First-principles data

| Compound | Symmetry | Case | Theory | Remark | Surface energy [J/m2] |
|---|---|---|---|---|---|
| Ti2NbAl3 | Cmmm | (010) surface, 11.9 Å film | PBEsol | - | 1.79 |
| (101)-oriented intermetallic Ti$_{2}$V$_{2}$Ir surface | I4/mmm | 11.9 Å slab | PBEsol | - | 2.73 |
| (100)-oriented intermetallic Hf$_{2}$PdCu$_{2}$ surface | P4/mbm | 13.6 Å slab | r2SCAN | - | 2.01 |
| cesium technetium bromide Cs$_{2}$TcBr$_{6}$ | Fm$\bar{3}$m | (110) surface plane, 7.4 Å slab | r2SCAN+SOC | doubtful: it includes the strain energy of another functional's geometry | 0.12 |
| (11$\bar{2}$0)-oriented intermetallic Sr$_{6}$Rh$_{2}$Ag surface | P$\bar{3}$1m | 3.7 Å slab | SevenNet-0 (machine-learned potential) | - | 0.42 |
| zinc hafnium nitride ZnHfN$_{2}$ | I$\bar{4}$2d | (110) surface plane, 8.3 Å slab | PBEsol | - | 1.78 |
| iron aluminum silicide Fe$_{4}$Al$_{3}$Si | P4/mmm | (110) surface plane, 9.9 Å slab | MS0 | doubtful: it includes the strain energy of another functional's geometry | 2.29 |
| FePt3Ni4 | Immm | (010) surface, 9.4 Å film | r2SCAN | - | 2.31 |
| Ti2Ga5 | P4/mbm | (100) surface, 13.6 Å film | r2SCAN+SOC | doubtful: it includes the strain energy of another functional's geometry | 1.65 |
| manganese copper sulfide MnCu$_{4}$S$_{5}$ | I$\bar{4}$ | (100) surface plane, 12.1 Å slab | HSE06 | doubtful: it includes the strain energy of another functional's geometry | 0.53 |
| titanium vanadium silicide Ti$_{2}$VSi$_{3}$ | Amm2 | (010) surface plane, 7.5 Å slab | PET-OMat-S (machine-learned potential) | - | 1.97 |
| TiVN | P3m1 | (11-20) surface, 5.8 Å film | PBEsol+SOC | - | 3.06 |
| cadmium mercury telluride CdHgTe$_{2}$ | Pnma | (001) surface plane, 12.1 Å slab | PBEsol | - | 0.28 |
| zirconium vanadium sulfide ZrVS$_{4}$ | Pc | (010) surface plane, 6.0 Å slab | PBEsol | - | 0.44 |
| Ti4RuFe3 | P4/mmm | (110) surface, 8.4 Å film | PBEsol | - | 2.82 |
| (100)-oriented barium copper sulfide fluoride surface | P4/nmm | 8.1 Å slab | r2SCAN | - | 0.49 |